Calculated properties

compound  space group  system  theory  remark  result
intermetallic Ti$_2$VFe (110)  P4/mmm, No. 123  4.1 Å thick  HSE06  -  vacuum work function 4.12 eV
Si$_2$C$_3$  Cm, No. 8  -  GFN1-xTB (tight binding)  -  volume per atom 10.2 Å^3/atom
tantalum niobium molybdenum phosphide (TaNbMoP$_3$)  Cm, No. 8  (010) slab, 8.2 Å thick  HSE06  -  vacuum work function 4.20 eV
intermetallic SrSn$_2$  P$\bar{3}$m1, No. 164  Ga substituting for Sn, 1/18 substitution  PBEsol  -  D(E) averaged from about 0.4 eV below to about 0.4 eV above E$_F$ 0.159 states/eV per atom
intermetallic TiZn  P4/mmm, No. 123  Ta substituting for Ti, 1/16 substitution  PBEsol  -  D(E) averaged from about 0.4 eV below to about 0.4 eV above E$_F$ 0.969 states/eV per atom
Ni2Br3Cl  P1  -  rVV10  -  alloy formation enthalpy from the P21/c parent compounds NiCl$_2$ and NiBr$_2$ 2.039 meV per atom
intermetallic Pd$_2$AgSn$_4$ (10$\bar{1}$1)  R$\bar{3}$m, No. 166  7.5 Å thick  HSE06  doubtful: it includes the strain energy of another functional's geometry  surface energy σ 0.65 J/m²
terbium thallium selenide (TbTlSe$_2$)  R$\bar{3}$m, No. 166  (11$\bar{2}$0) slab, 6.2 Å thick  HSE06  -  magnetic moment 1.50 μB per atom
rubidium chromium iodide (RbCrI$_3$)  P$\bar{1}$, No. 2  neutral missing Cr atom (site 2 of 2), 30 atoms per supercell  PBEsol  -  net spin magnetisation per cell 18 Bohr magnetons; largest atomic spin magnetic moment 3.628 Bohr magnetons
Hf$_4$GaAsN$_2$ (11$\bar{2}$0)  P$\bar{6}$m2, No. 187  6.6 Å thick  HSE06  -  D(E) averaged from about 0.2 eV below to about 0.2 eV above E$_F$ 0.413 states/eV per atom
A15 V$_3$Si  -  Cr substituting for vanadium, Cr doping level: 8.33%  r2SCAN  -  unit-cell edge length a 4.659 angstrom; volume change per atom -1.184 %
intermetallic Ti$_3$Cu$_4$Al$_2$ (11$\bar{2}$0)  P$\bar{3}$m1, No. 164  8.5 Å thick  PBEsol  -  vacuum work function 4.40 eV